Simulation summary

SnGa3Ni2Sc6 (space group I4mm) by MACE-MPA-0 (machine-learned potential) (remark: without LO-TO splitting) -> top zone-centre optical mode 229 cm⁻¹